monoclinic Y2MnFeO6 (No. 14) / r2SCAN+U / r2SCAN+U BTE phonon MFP at 50% thermal conductivity accumulation at room temperature 28.6 nm / relative weight of four-phonon processes in the scattering of heat-conducting phonons at room temperature (r2SCAN+U Boltzmann transport) 6.2 % / r2SCAN+U lattice thermal conductivity at room temperature for a grain size of 50 nm, normalized to the bulk value 66.8 %
ZnCoF6 (R-3) / r2SCAN+U / r2SCAN+U BTE phonon MFP at 50% thermal conductivity accumulation at room temperature 20.2 nm / relative weight of four-phonon processes in the scattering of heat-conducting phonons at room temperature (r2SCAN+U Boltzmann transport) 9.6 %
triclinic Zn2Cr5(PO4)6 (No. 2) / r2SCAN+U / r2SCAN+U BTE phonon MFP at 50% thermal conductivity accumulation at room temperature 52.9 nm / relative weight of four-phonon processes in the scattering of heat-conducting phonons at room temperature (r2SCAN+U Boltzmann transport) 9.0 % / r2SCAN+U lattice thermal conductivity at room temperature for a grain size of 50 nm, normalized to the bulk value 55.6 %
cubic Ni2SiO4 (No. 227) / r2SCAN+U / r2SCAN+U BTE phonon MFP at 50% thermal conductivity accumulation at room temperature 123.1 nm / relative weight of four-phonon processes in the scattering of heat-conducting phonons at room temperature (r2SCAN+U Boltzmann transport) 3.0 %
alpha-NiMoO4 (No. 12) / r2SCAN+U / r2SCAN+U BTE phonon MFP at 50% thermal conductivity accumulation at room temperature 43.6 nm / relative weight of four-phonon processes in the scattering of heat-conducting phonons at room temperature (r2SCAN+U Boltzmann transport) 8.0 %
spiroffite (Mn2Te3O8) / r2SCAN+U / r2SCAN+U BTE phonon MFP at 50% thermal conductivity accumulation at room temperature 19.7 nm / relative weight of four-phonon processes in the scattering of heat-conducting phonons at room temperature (r2SCAN+U Boltzmann transport) 12.7 % / gain in phonon thermal conductivity at room temperature with a single isotope per element (r2SCAN with a Hubbard U) 0.22 %
ferberite (FeWO4) / r2SCAN+U / r2SCAN+U BTE phonon MFP at 50% thermal conductivity accumulation at room temperature 13.6 nm / relative weight of four-phonon processes in the scattering of heat-conducting phonons at room temperature (r2SCAN+U Boltzmann transport) 5.0 %
triclinic Mn5Cr4O12 (No. 2) / r2SCAN+U / r2SCAN+U BTE phonon MFP at 50% thermal conductivity accumulation at room temperature 97.5 nm / relative weight of four-phonon processes in the scattering of heat-conducting phonons at room temperature (r2SCAN+U Boltzmann transport) 3.2 % / gain in phonon thermal conductivity at room temperature with a single isotope per element (r2SCAN with a Hubbard U) 0.16 %
MgV3O7 (Pnma) / r2SCAN+U / r2SCAN+U BTE phonon MFP at 50% thermal conductivity accumulation at room temperature 6.0 nm / relative weight of four-phonon processes in the scattering of heat-conducting phonons at room temperature (r2SCAN+U Boltzmann transport) 21.1 %
triclinic Sr2Cu(SeO3)3 (No. 2) / r2SCAN+U / r2SCAN+U BTE phonon MFP at 50% thermal conductivity accumulation at room temperature 17.0 nm / relative weight of four-phonon processes in the scattering of heat-conducting phonons at room temperature (r2SCAN+U Boltzmann transport) 12.6 %
pyrophanite (MnTiO3) (R-3) / r2SCAN+U / r2SCAN+U BTE phonon MFP at 50% thermal conductivity accumulation at room temperature 48.3 nm / relative weight of four-phonon processes in the scattering of heat-conducting phonons at room temperature (r2SCAN+U Boltzmann transport) 7.0 %
orthorhombic Li2NiF4 (No. 74) / r2SCAN+U / r2SCAN+U BTE phonon MFP at 50% thermal conductivity accumulation at room temperature 22.1 nm / relative weight of four-phonon processes in the scattering of heat-conducting phonons at room temperature (r2SCAN+U Boltzmann transport) 8.7 %
La3Mo2O10 (P1) / r2SCAN+U / r2SCAN+U BTE phonon MFP at 50% thermal conductivity accumulation at room temperature 18.6 nm / relative weight of four-phonon processes in the scattering of heat-conducting phonons at room temperature (r2SCAN+U Boltzmann transport) 5.1 %
Ho2NiMnO6 double perovskite / r2SCAN+U / r2SCAN+U BTE phonon MFP at 50% thermal conductivity accumulation at room temperature 72.6 nm / relative weight of four-phonon processes in the scattering of heat-conducting phonons at room temperature (r2SCAN+U Boltzmann transport) 7.2 %
Mg2VO3 (P-3m1) / r2SCAN+U / r2SCAN+U BTE phonon MFP at 50% thermal conductivity accumulation at room temperature 27.3 nm / four-phonon contribution to the total scattering of heat-carrying phonons at room temperature (r2SCAN+U) 7.01 %
monoclinic CrP2O7 (No. 4) / r2SCAN+U / r2SCAN+U BTE phonon MFP at 50% thermal conductivity accumulation at room temperature 15.5 nm / relative weight of four-phonon processes in the scattering of heat-conducting phonons at room temperature (r2SCAN+U Boltzmann transport) 20.6 % / r2SCAN+U lattice thermal conductivity at room temperature for a grain size of 50 nm, normalized to the bulk value 69.6 %